- diamond cubic Si (space group Fd-3m, #227), Al_Si–Cr_i complex, charge +1, spin 2, about Cs symmetry, nucleus: Si with 4 Si at 2.33 to 2.36 Å, 4.88 Å from the atom with the most spin: PBEsol on HSE06 geometries (remark: the isotropic part lacks core polarization) ²⁹Si isotropic hyperfine coupling constant -6.66 MHz, axial spin-dipolar term b of the ²⁹Si A-tensor (A∥ = a_iso + 2b) -0.88 MHz
- 4H-SiC (space group P63mc), F on C's site next to interstitial F, 4H polytype, charge +1, spin 1/2, on the quasi-cubic site of C, about C1 symmetry, nucleus: Si with 1 F at 1.82 Å and 3 C at 1.83 to 1.86 Å, with the most spin: PBEsol on HSE06 geometries (remark: probably depends on the cell's size; the isotropic part lacks core polarization) ²⁹Si isotropic hyperfine coupling constant -34.1 MHz, axial spin-dipolar term b of the ²⁹Si A-tensor (A∥ = a_iso + 2b) -16.1 MHz
- alpha-quartz SiO2 (space group P3221), Hf on Si's site next to a vacancy of O, charge -1, spin 1/2, about C1 symmetry, nucleus: Si with 3 O at 1.68 Å and 1 Hf at 2.62 Å, 2.62 Å from the atom with the most spin: r2SCAN on HSE06 geometries (remark: a lower, rearranged state exists; the isotropic part lacks core polarization) ²⁹Si isotropic hyperfine coupling constant 70.4 MHz, axial spin-dipolar term b of the ²⁹Si A-tensor (A∥ = a_iso + 2b) -10.5 MHz
- beta-Si3N4, Al_Si, charge 0, spin 1/2, about Cs symmetry, nucleus: Si with 4 N at 1.69 to 1.76 Å, 3.45 Å from the atom with the most spin, mean of 2 alike: DD-PBE0 on HSE06 geometries (remark: the isotropic part lacks core polarization) ²⁹Si isotropic hyperfine coupling constant 4.72 MHz, axial spin-dipolar term b of the ²⁹Si A-tensor (A∥ = a_iso + 2b) -0.41 MHz